DFT results

Compound  Method  Remark  Result
SiH$_3$OH* dissociation into SiH$_3$* and OH* on Mo(321)  harmonic transition-state theory on rev-vdW-DF2  this method missed its lab check on barriers; it probably has a faster way to split  log₁₀ of the forward rate constant k$_f$ (s⁻¹) at 200 °C 10.4; log₁₀ of the forward rate constant k$_f$ (s⁻¹) at 300 °C 10.9; log₁₀ of the forward rate constant k$_f$ (s⁻¹) at 400 °C 11.2; log10 of the site-normalized backward rate constant in s⁻¹ at unit coverages, 300 °C -0.4; log10 of the reactive uptake coefficient per gas-surface collision at T = 300 °C 0.0
the reaction RuO(C2H5)F3* → RuO(C2H4)F3* + H* on Ru(0001)  harmonic transition-state theory on rev-vdW-DF2  this method missed its lab check on barriers  log₁₀ of the forward rate constant k$_f$ (s⁻¹) at 200 °C 5.8; log₁₀ of the forward rate constant k$_f$ (s⁻¹) at 300 °C 6.9; log₁₀ of the forward rate constant k$_f$ (s⁻¹) at 400 °C 7.8; log10 of the site-normalized backward rate constant in s⁻¹ at unit coverages, 300 °C 4.6